Computed values

compound; space group; case; theory; result
ZrSn2Se6; C2/m; -; rev-vdW-DF2; "a-axis length 14.20 Å; lattice parameter b 3.830 Å; unit-cell edge length c 8.923 Å; theoretical density 5.642 g cm⁻³; average distance from each atom to its closest neighbor 2.716 Å; cell angle beta (conventional cell) 103.3 °"
InGa3TeSe3; P3m1; Br substituting for Se (site 2 of 3), 1 in 12; PBE+D3(BJ); "a-axis length 3.927 Å; unit-cell edge length c 16.35 Å; average distance from the dopant site to its 3 nearest neighbors 2.808 Å; volumetric strain based on volume per atom 0.127 %"